Computed values

compound, space group, functional, result
Hf3Co2, Immm, r²SCAN, net magnetic moment μ 0.00 μB per atom
C16H14N2O10, P-1, r2SCAN+rVV10, energy above the convex hull 206 meV atom⁻¹; atomization energy per atom 5.13 eV/atom; density ρ 1.69 g cm⁻³
SrPdPtSn, R3m, r²SCAN, Pd 4d PDOS per atom integrated over occupied states 9.5; occupied Pd 4d band center relative to the Fermi level -2.98 eV; Pt 5d PDOS per atom integrated over occupied states 9.2; occupied Pt 5d band center relative to the Fermi level -3.14 eV; Sn 5s PDOS per atom integrated over occupied states 1.5; occupied Sn 5s band center relative to the Fermi level -8.01 eV
PbSnBr4, P2/m, HSE06, calculated band-gap energy 2.73 eV
NH4FePO4·H2O, Pc, r2SCAN+U+rVV10, ratio of bulk modulus to shear modulus 2.60; longitudinal sound velocity vL 5.61 km s⁻¹; speed of sound (transverse waves) 2.83 km s⁻¹; average sound velocity 3.17 km s⁻¹; θ_Debye 464 K; minimum phonon thermal conductivity 1.5 W/(m·K)
CuScSeS, C2/m, r²SCAN, C11 130 GPa; C12 49.7 GPa; C13 47.2 GPa; C22 149 GPa; C23 30.3 GPa; C33 96.3 GPa
PbIn2CrF8, P-1, r2SCAN+U, mean Bader atomic volume of lead 20.4 Å3; mean Bader atomic volume of indium 17.9 Å3; mean Bader atomic volume of chromium 12.2 Å3; mean Bader atomic volume of fluorine 14.7 Å3
Sc6SiP2Se3, C2/m, r²SCAN, mean atomic volume 19.9 Å³/atom
Ta8Nb2Al, P-1, r²SCAN, volume-normalised absorption cross-section of a small spherical particle in water over 400–700 nm 16 μm²/μm³; volume-normalised absorption cross-section of a small spherical particle in water over 700–1350 nm 3.9 μm²/μm³
CsAm2Cl8, C2/m, r2SCAN+rVV10, average net Bader charge per Cs atom 0.88 e; average net Bader charge per Am atom 2.11 e; average net Bader charge per Cl atom -0.64 e
BaSi2TeO8, C2/m, r²SCAN, C46 -15.2 GPa
InCrTeO6, P-31c, r2SCAN+U, electron effective mass 0.37 mₑ
Bi2ZnCrO6, P1, r2SCAN+U, energy above the convex hull 86 meV atom⁻¹; density ρ 8.23 g cm⁻³; DFT+SOC formation energy -1.525 eV/atom
Al3CrO6, Pc, r2SCAN+U, pressure derivative of the band gap 11.7 meV/GPa; calculated volume deformation potential of the band gap aV -2.92 eV; calculated hydrostatic deformation potential of the lowest direct gap (dE/d ln V) -2.96 eV; log-log slope of magnetic moment versus volume 0.14; bulk modulus B 250 GPa
Ba4SiSb4, P4_2/nmc, r2SCAN+rVV10, Vzz(Sb) 35.4 ×10²¹ V/m²; quadrupole asymmetry parameter for antimony 0.27; magnitude of CQ(Sb) 465 MHz; highest NQR transition frequency for Sb 138 MHz
Co7Al, Fm-3m, r²SCAN, distance between the nearest cobalt and aluminum atoms 2.51 Å; closest Co–Co contact distance 2.51 Å